Calculated properties

monoclinic Ga3TiO6 in C2/m / r²SCAN+U / calculated direct gap Eg^dir 0.76 eV
orthorhombic MgBeTe2 in Pna21 / HSE06 / calculated direct gap Eg^dir 3.26 eV
tetragonal MgBe6C2N2 in I4/mmm / HSE06 / calculated direct gap Eg^dir 2.95 eV
VCoAs in Pnma / r2SCAN / calculated direct gap Eg^dir 0.37 eV / calculated Eg (with SOC) 0.23 eV
Sr2MnOS3 in P1 / r2SCAN / calculated direct gap Eg^dir 2.15 eV
monoclinic Y2RuO6 in C2/c / r2SCAN / calculated direct gap Eg^dir 1.04 eV
rhombohedral SrLaGaReO6 in R3 / HSE06 / calculated direct gap Eg^dir 2.67 eV / mass density 7.94 g/cm3 / ΔE vs. competing phases 68 meV per atom
rhombohedral Ba3Ir2O9 in R-3m / HSE06 / calculated direct gap Eg^dir 1.97 eV
CuFeScIrO5 in P3m1 / r2SCAN / calculated direct gap Eg^dir 0.16 eV
BaGa2MoS6 in P21 / r2SCAN / calculated direct gap Eg^dir 0.54 eV
monoclinic GaRuO3 in C2/m / r2SCAN / calculated direct gap Eg^dir 0.73 eV
monoclinic ZrWO5 in Cc / r²SCAN+rVV10 / calculated direct gap Eg^dir 2.96 eV
hexagonal calcium scandate (CaSc2O4) in P-6 / HSE06 / calculated direct gap Eg^dir 4.78 eV
tetragonal Cd2AuGaS4 in I-42m / HSE06 / calculated direct gap Eg^dir 1.43 eV
tetragonal HgMn4Te4 in P4/nmm / HSE06 / calculated direct gap Eg^dir 1.36 eV / calculated Eg (with SOC) 1.03 eV
triclinic Be4Ni3Al5O16 in P1 / r²SCAN+U / calculated direct gap Eg^dir 0.65 eV
orthorhombic RbSrBr3 in Pnma / HSE06 / calculated direct gap Eg^dir 5.73 eV
orthorhombic CaFeMoO4 in Pmc21 / r²SCAN+U / calculated direct gap Eg^dir 1.57 eV
Cd2PCl in P-4m2 / HSE06 / calculated direct gap Eg^dir 2.11 eV / calculated Eg (with SOC) 1.95 eV
ZnGaSnSb3 in C2221 / r²SCAN+rVV10 / calculated direct gap Eg^dir 0.27 eV
orthorhombic Cs2SiP2 in Ibam / HSE06 / calculated direct gap Eg^dir 2.41 eV
triclinic SrV2O4Se2 in P1 / r²SCAN+U / calculated direct gap Eg^dir 1.00 eV
CsPbSn in I-42m / HSE06 / calculated direct gap Eg^dir 0.83 eV / calculated Eg (with SOC) 0.49 eV
orthorhombic sodium superoxide (NaO2) in Pnnm / r²SCANh / calculated direct gap Eg^dir 2.05 eV / mass density 2.32 g/cm3 / ΔE vs. competing phases -48 meV per atom [expt.: density 2.25 g/cm³ (marcasite type (III), below -77 C)]